ZnAl (Fd-3m)
functional: rev-vdW-DF2
remark: doubtful
DOS near EF (about ±0.2 eV): 0.345 states/eV per atom

Ag4NCl (P-6m2), at the lattice parameters of Na4NCl
functional: rev-vdW-DF2
DOS near EF (about ±0.2 eV): 0.276 states/eV per atom

TaB (Fm-3m), at the lattice parameters of TaC
functional: PBEsol+SOC
DOS near EF (about ±0.2 eV): 0.189 states/eV per atom
average electron speed at the Fermi level: 5.959 10⁵ m/s

VNbS4 (I-4m2)
functional: DFT (PBE)
DOS near EF (about ±0.2 eV): 0.497 states/eV per atom

CoO (P42/mmc)
functional: DFT (PBE)
DOS near EF (about ±0.2 eV): 1.186 states/eV per atom
average electron speed at the Fermi level: 1.510 10⁵ m/s
electron spin polarization in an energy window around EF: -64.75 %
highest spin magnetic moment among all atomic sites: 0.362 μ_B
expt.: CoO (NaCl type, Fm-3m): ordered moment = 3.8 μB (for Co, extrapolated to 0 K)

TiWAl2 (Pmmm)
functional: DFT (PBEsol)
DOS near EF (about ±0.2 eV): 0.521 states/eV per atom
average electron speed at the Fermi level: 4.190 10⁵ m/s

Ta4Ge3C (Pm)
functional: DFT (r2SCAN)
DOS near EF (about ±0.2 eV): 0.450 states/eV per atom

B2 NbRu (Pm-3m)
functional: PW91
DOS near EF (about ±0.2 eV): 1.504 states/eV per atom
average electron speed at the Fermi level: 3.254 10⁵ m/s

TiTe2, sheet, +1.2% biaxial strain in its plane
functional: DFT (PBEsol)
DOS near EF (about ±0.2 eV): 0.467 states/eV per atom

In2NSb (P3m1)
functional: DFT (r2SCAN)
remark: doubtful
DOS near EF (about ±0.2 eV): 0.232 states/eV per atom
average electron speed at the Fermi level: 8.845 10⁵ m/s

TaMoSTe3 (P3m1), +1.5% shear, axes [1-100] and [0001]
functional: rev-vdW-DF2
DOS near EF (about ±0.2 eV): 0.616 states/eV per atom
elastic strain energy: 0.166 meV per atom
σ_shear: 0.156 GPa

IrAl (Pm-3m), at the lattice parameters of CoAl
functional: LDA (VWN)
DOS near EF (about ±0.2 eV): 0.153 states/eV per atom
average electron speed at the Fermi level: 4.798 10⁵ m/s

Fe2SeTe (P4/nmm), ε_[110] = +3%, uniaxial
functional: PBE+D3(BJ)
DOS near EF (about ±0.2 eV): 0.749 states/eV per atom
electron spin polarization in an energy window around EF: 19.63 %
highest spin magnetic moment among all atomic sites: 1.886 μ_B
elastic strain energy: 6.871 meV per atom
uniaxial stress (+ tensile, − compressive): 3.769 GPa

TiTaAl4 (Amm2), -2% (010) biaxial strain
functional: DFT (PBE)
DOS near EF (about ±0.2 eV): 0.414 states/eV per atom
elastic strain energy: 9.906 meV per atom
direction-averaged in-plane stress σip (positive for tension): -5.142 GPa

Cd4SnSeTe4 (P4mm), at the lattice parameters of Pb4SnSeTe4
functional: LAK
remark: doubtful
DOS near EF (about ±0.2 eV): 0.373 states/eV per atom

AlNbRu2 (P4/mmm)
functional: DFT (PBE)
DOS near EF (about ±0.2 eV): 0.312 states/eV per atom
average electron speed at the Fermi level: 4.394 10⁵ m/s
Voigt–Reuss–Hill shear modulus: 108.2 GPa
VRH-averaged elastic modulus E: 279.1 GPa
elastic stiffness c11: 359.7 GPa
elastic stiffness c12: 151.0 GPa

Lu3NiGa5 (P-62m), -0.5% uniaxial strain along [0001]
functional: DFT (PBE)
DOS near EF (about ±0.2 eV): 0.276 states/eV per atom
elastic strain energy: 0.259 meV per atom
uniaxial stress (+ tensile, − compressive): -0.727 GPa

Pt3Ni3Si2 (Pmmm)
functional: DFT (LDA)
DOS near EF (about ±0.2 eV): 0.425 states/eV per atom

MoCu3 (P-6m2)
functional: DFT (r2SCAN)
DOS near EF (about ±0.2 eV): 0.610 states/eV per atom
average electron speed at the Fermi level: 5.326 10⁵ m/s

WRuP2 (Pmn21), +1.5% shear strain between [100] and [001]
functional: DFT (PBE)
DOS near EF (about ±0.2 eV): 0.610 states/eV per atom

FeCoNiPb (F-43m)
functional: DFT (PBE)
DOS near EF (about ±0.2 eV): 1.277 states/eV per atom
average electron speed at the Fermi level: 2.008 10⁵ m/s
electron spin polarization in an energy window around EF: -64.74 %
highest spin magnetic moment among all atomic sites: 2.901 μ_B

Pd2GeIn (C222), at 7.5 GPa
functional: SCAN
DOS near EF (about ±0.2 eV): 0.449 states/eV per atom
average electron speed at the Fermi level: 6.187 10⁵ m/s

δ-ZrH2 (Fm-3m)
functional: DFT (PBEsol)
remark: doubtful: the average over energy may be far from the value at the Fermi level itself, and can even change the other way
DOS near EF (about ±0.2 eV): 0.458 states/eV per atom

TlAlSSe (P4/mmm)
functional: DFT (PBE)
DOS near EF (about ±0.2 eV): 0.431 states/eV per atom
average electron speed at the Fermi level: 8.084 10⁵ m/s
Voigt–Reuss–Hill shear modulus: 15.47 GPa
VRH-averaged elastic modulus E: 42.27 GPa
elastic stiffness c11: 88.74 GPa
elastic stiffness c12: 41.93 GPa